DFT results

With optB88-vdW//r²SCAN+rVV10, we obtain for the reaction HfCl4 → HfCl3* + Cl* at a full inhibitor layer of phenol (bound by phenol → C6H5O* + ½ H2; 4.7 per nm²), less one molecule per cell, on clean Cu(111) (1.48 nm² supercell) (remark: not checked against measurements; the inhibitors move aside, over an unknown barrier) a ΔEr for forming the adsorbed products from the non-interacting reactants of 0.01 eV.

Calculations on the reaction Mn(EtCp)2 → Mn(EtCp)* + EtCp* (Mn(EtCp)2 = bis(ethylcyclopentadienyl)manganese) on clean Ru(0001) (1.01 nm² supercell) with RPBE//r²SCAN+rVV10 (remark: not checked against measurements; the gas's spin state is unsure) yield a ΔEr for forming the adsorbed products from the non-interacting reactants of -2.15 eV.

With optB88-vdW//r²SCAN+rVV10, we obtain for the reaction [C6H6N]* + Hf(MeCp)2Me(OMe) → Me* + [C6H6N]Hf(MeCp)2(OMe)* (Hf(MeCp)2Me(OMe) = methoxo(methyl)bis(methylcyclopentadienyl)hafnium) at a full inhibitor layer of aniline (bound by aniline → C6H6N* + ½ H2; 2.7 per nm²) on bare W(110) (1.48 nm² cell) (remark: not checked against measurements) a ΔEr for forming the adsorbed products from the non-interacting reactants of -1.11 eV.

With ωB97M-V//r²SCAN+rVV10, we obtain for the reaction Mo(C6H6)(C6H6·H)* + H2 → MoH(C6H6)* + C6H6·H2 on methylated amorphous SiO2 (a model of SiOCH), with 2.8 Si-CH3 and 1.4 OH per nm², carrying the product of O-H* + Mo(C6H6)2 → O-Mo(C6H6)(C6H6·H)* (1.45 nm² cell) (remark: not checked against measurements; one patch of a glass that a learned potential made; the slab may have a lower form) a ΔEr for forming the adsorbed products from the non-interacting reactants of 0.14 eV, an overall reaction energy, separated reactants to separated products of 1.05 eV, a reaction energy from the separated reactants to the separated products, with the surface annealed of 0.91 eV and a reaction energy for desorption of the gaseous product of 0.91 eV.

Calculations on the reaction O-H* + HfCpCl3 → O-Hf(C5H5)Cl2* + HCl (HfCpCl3 = trichloro(cyclopentadienyl)hafnium) at a full inhibitor layer of acetylacetone (enol) (bound by Hacac + OH* → C5H7O2* + H2O; 3.3 per nm²) on a-HfO2 (6.7 OH/nm²) (1.19 nm² supercell) with HSE06-D3(BJ)//r²SCAN+rVV10 (remark: not checked against measurements; a surface atom is drawn up, over an unknown barrier; one patch of a glass that a learned potential made) yield an overall reaction energy, separated reactants to separated products of 1.59 eV.

With optB88-vdW//r²SCAN+rVV10, we obtain for the reaction [C4H7O2]* + Mo(CO)6 → [C4H7O2]Mo(CO)5* + CO at a full inhibitor layer of butanoic acid (bound by nPrCOOH → C4H7O2* + ½ H2; 5.6 per nm²), less one molecule per cell, on bare TiN(100) (1.78 nm² cell) (remark: not checked against measurements; other bonds change too) a ΔEr for forming the adsorbed products from the non-interacting reactants of 0.86 eV.

Calculations on the reaction [C2H5O]* + Ru(tmm)(CO)3 → [C2H5O]Ru(tmm)(CO)2* + CO (Ru(tmm)(CO)3 = tricarbonyl(trimethylenemethane)ruthenium) at a full inhibitor layer of ethanol (bound by EtOH + OH* → C2H5O* + H2O; 3.4 per nm²), less one molecule per cell, on amorphous MoO3 with 4.1 OH per nm² (a model of molybdenum's native oxide) (1.46 nm² cell) with r²SCAN+rVV10 (remark: not checked against measurements; one patch of a glass that a learned potential made) yield a ΔEr for forming the adsorbed products from the non-interacting reactants of 0.92 eV and an overall reaction energy, separated reactants to separated products of 1.18 eV.

Calculations on the reaction MoOCl4 → MoOCl3* + Cl* (opening one of the surface's Si-Ge bonds) on Si0.5Ge0.5(100)-(2×1), with one H on each dimer atom (1.22 nm² cell) with HSE06-D3(BJ)//r²SCAN+rVV10 (remark: not checked against measurements; one random arrangement of the alloy; other bonds change too) yield a ΔEr for forming the adsorbed products from the non-interacting reactants of -1.25 eV.